DFT results

1T′-MoTe2 (bilayer) / r2SCAN+rVV10 / normal stiffness: 44.1 GPa/nm / shear stiffness: 15.3 GPa/nm / gap between the layers' outermost nuclei: 3.04 Å
ZnPS3 bilayer / r2SCAN+rVV10 / normal stiffness: 54.5 GPa/nm / shear stiffness: 12.3 GPa/nm / gap between the layers' outermost nuclei: 3.28 Å
bilayer RhNiTe4 / r2SCAN+rVV10 / normal stiffness: 93.5 GPa/nm / shear stiffness: 21.2 GPa/nm / gap between the layers' outermost nuclei: 2.64 Å
ZrTiSe4 bilayer / r2SCAN+rVV10 / normal stiffness: 63.8 GPa/nm / shear stiffness: 19.6 GPa/nm / gap between the layers' outermost nuclei: 3.00 Å
WSe2 bilayer / r2SCAN+rVV10 / normal stiffness: 70.7 GPa/nm / shear stiffness: 24.4 GPa/nm / gap between the layers' outermost nuclei: 3.26 Å
InSe bilayer / r2SCAN+rVV10 / normal stiffness: 39.6 GPa/nm / shear stiffness: 12.4 GPa/nm / gap between the layers' outermost nuclei: 3.11 Å